Computed values

Within r2SCAN, TlVN2 (Fd-3m) is found to have a CBM effective mass of 0.27 m₀. Within r2SCAN+D3(BJ), SnV2ZrSe8 (P-3m1) (spin-polarized, FM) is found to have a mean atomic volume of 23.0 Å³/atom. Within MACE-MPA-0 (machine-learned potential), CrRu3 (Pm-3m) is found to have a longitudinal acoustic velocity (polycrystalline average) of 6.522 km s⁻¹, a vt (polycrystal) of 3.683 km s⁻¹ and a θD from elastic constants of 511.6 K. Within LDA, C10H12Sb2O4 (P-1) (remark: doubtful: it includes the strain energy of another functional's geometry) is found to have a formation energy of -0.24 eV per atom.